Calculations on PZT 50/50 (Pb₂ZrTiO₆) [No. 25] (+4.5% biaxial (001) strain at constant perpendicular cell length) with DFT (PBEsol) yield an average in-plane stress (tensile positive) of 10.34 GPa.
With DFT (PBEsol), we obtain for PbZr₃O₄F₆ [No. 225] (+1.5% biaxial (001) strain at constant perpendicular cell length) an average in-plane stress (tensile positive) of 5.324 GPa.
With DFT (PBEsol), we obtain for IrRh₂Al₃ [No. 12] (-1.2% (001) biaxial strain) an average in-plane stress (tensile positive) of -5.458 GPa.
Calculations on hafnium oxide (HfO₂) [No. 137] (-1% (110) biaxial strain) with DFT (PBEsol) yield an average in-plane stress (tensile positive) of -4.873 GPa.
With DFT (LDA), we obtain for Hg₂Zn₃SeTe₄ [No. 44] (+3% biaxial (001) strain at constant perpendicular cell length) an average in-plane stress (tensile positive) of 3.059 GPa.
With DFT (PBE), we obtain for AgCuO2 [C2/m] (-1% biaxial strain in the (001) plane) (remark: doubtful) an average in-plane stress (tensile positive) of -1.240 GPa.
With DFT (PBE), we obtain for Cu₂InGaO₄ [No. 164] (+2% biaxial (101̄0) strain at constant perpendicular cell length) an average in-plane stress (tensile positive) of 6.514 GPa.
With PBE+D3(BJ), we obtain for palladium disulfide (PdS₂) [No. 61] (-2.4% biaxial (001) strain at constant perpendicular cell length) an average in-plane stress (tensile positive) of -6.498 GPa.
With rigid-ion Morse (force field), we obtain for Mg₂GeSiO₆ [No. 9] (+1.2% (010) biaxial strain) an average in-plane stress (tensile positive) of 2.146 GPa.
Calculations on AuInSn2 [P4mm] (+1.5% biaxial strain in the (001) plane) with DFT (PBEsol) yield an average in-plane stress (tensile positive) of 0.146 GPa.
Calculations on SnSi2Ge3 [I-4m2] (-3% biaxial strain in the (001) plane) with DFT (PBE) yield an average in-plane stress (tensile positive) of -3.930 GPa.
With DFT (PBEsol), we obtain for W2MoO9 [Cmmm] (-1.5% biaxial strain in the (010) plane) an average in-plane stress (tensile positive) of -7.881 GPa.
With WC, we obtain for Y₂RhZn [No. 123] (+3% (001) biaxial strain) an average in-plane stress (tensile positive) of 3.684 GPa.
With DFT (PBEsol), we obtain for tantalum tetratelluride (TaTe₄) [No. 124] (-2.4% (001) biaxial strain) an average in-plane stress (tensile positive) of -2.738 GPa.
Calculations on Ga4AsSb3 [R3m] (+3% biaxial strain in the (0001) plane) with PBE+D3(BJ) yield an average in-plane stress (tensile positive) of 3.185 GPa.
Calculations on Ge₄ScBi₃Te₁₀ [No. 6] (+1.5% biaxial (001) strain at constant perpendicular cell length) with DFT (r2SCAN) yield an average in-plane stress (tensile positive) of 1.361 GPa.
Calculations on GeBi₂Sb₂Te₇ [No. 164] (+3% biaxial (0001) strain at constant perpendicular cell length) with rev-vdW-DF2 yield an average in-plane stress (tensile positive) of 2.380 GPa.
With DFT (PBE), we obtain for K₂TaNbO₆ [No. 99] (+2% biaxial (001) strain at constant perpendicular cell length) an average in-plane stress (tensile positive) of 8.021 GPa.